Computed values

| Crystal | Space group | experiment | Method | D_calc [g cm⁻³] | avg. NN distance r_NN [Å] | a-axis lattice constant [Å] | b lattice parameter [Å] | c-axis length [Å] | Mean first-shell distance ⟨R⟩ for the Bi site [Å] |
|---|---|---|---|---|---|---|---|---|---|
| Bi2U | Pnma, no. 62 | Bi2U (tetragonal, P4/nmm): density = 12.38 g/cm³ | DFT-PBEsol | 12.61 | 3.152 | 7.634 | 4.321 | 10.48 | 3.266 |